DFT results

double perovskite WMgBa2O6 | BLYP | formation energy from the elements: -2.9 eV per atom